First-principles data

Q: What does MACE-MPA-0+D3(BJ) (machine-learned potential) give for SnGeSi2O8 (space group P1) (remark: doubtful: the cell and its end members may not have kept one structure)?
A: The alloy formation enthalpy from the Pc parent compounds GeSiO4 and SnSiO4 is 1.348 meV/atom.